Within HSE06 hybrid DFT, Ag2GeO3 in Imm2 (remark: doubtful: it relaxed to a cell whose proportions differ from the given one's by over 8%) is found to have a formation energy of -0.80 eV/atom.